compound & space group & case & functional & remark & binding energy E$_b$ (positive values indicate an attractive interaction) [eV] \\
\hline
Cu (copper) & Fm-3m & substitutional-interstitial Si-C pair (Si on the Cu site), separated by 4.04 Å, 1 host atom adjacent to both, 6 Cu around C, 108-site supercell & RPBE on rescaled r2SCAN geometries & not checked against measurements & 0.018 \\